At the HSE12s level, a trigonal Cu<sub>4</sub>Al(10-10) slab (P-3m1, trigonal) (t<sub>film</sub> = 9.1 Å) (remark: doubtful: it includes the strain energy of another functional's geometry) shows a specific surface energy of 1.1 J/m^2.
According to r²SCAN+D3(BJ), the (11-20) surface of AgIn3 (P-6m2) (6.5 Å film) (remark: doubtful: the cells may differ in a second way, such as a distortion that only some of them made, so their differences needn't come from the stated change) has a specific surface energy of 0.5 J/m^2.
According to r2SCAN meta-GGA, a tetragonal NaLi<sub>2</sub>AgI<sub>4</sub>(100) slab (I-42m, tetragonal) (t<sub>film</sub> = 9.9 Å) (remark: doubtful: it includes the strain energy of another functional's geometry) has a specific surface energy of 0.3 J/m^2.
At the optB88-vdW level, a trigonal Sc<sub>2</sub>HfIr<sub>2</sub>(11-20) slab (P-3m1, trigonal) (t<sub>film</sub> = 4.5 Å) (remark: doubtful: it includes the strain energy of another functional's geometry) shows a specific surface energy of 1.7 J/m^2.
According to HSE06 hybrid DFT, an orthorhombic CaYZn<sub>4</sub>(100) slab (Immm, orthorhombic) (t<sub>film</sub> = 8.8 Å) (remark: doubtful: it includes the strain energy of another functional's geometry) has a specific surface energy of 1.2 J/m^2.
According to DFT (PBEsol), a trigonal CdHgTe<sub>2</sub>(11-20) slab (P3m1, trigonal) (t<sub>film</sub> = 4.6 Å) has a specific surface energy of 0.2 J/m^2.
At the PET-OMat-S (machine-learned potential) level, a tetragonal ZnSnBi<sub>2</sub>(110) slab (I-42d, tetragonal) (t<sub>film</sub> = 9.1 Å) shows a specific surface energy of 0.3 J/m^2.
According to HISS, the (010) surface of SrHN (Cmcm) (12.6 Å film) (remark: doubtful: it includes the strain energy of another functional's geometry) has a specific surface energy of 0.6 J/m^2.
At the HSE06 hybrid DFT level, the (010) surface of CoAl2Si2 (C2/m) (7.3 Å film) (remark: doubtful: it includes the strain energy of another functional's geometry) shows a specific surface energy of 1.4 J/m^2.
According to PET-MAD-S 1.6 (machine-learned potential), a hexagonal ScNbC<sub>2</sub>(11-20) slab (P6<sub>3</sub>/mmc, hexagonal) (t<sub>film</sub> = 4.8 Å) has a specific surface energy of 2.8 J/m^2.
According to r²SCAN+rVV10, a cubic Pd<sub>2</sub>Ni<sub>6</sub>N(111) slab (Fm-3m, cubic) (t<sub>film</sub> = 12.7 Å) has a specific surface energy of 2.3 J/m^2.
According to r2SCAN meta-GGA, the (10-10) surface of Fe6SiGe2 (P-62m) (16.7 Å film) has a specific surface energy of 1.7 J/m^2.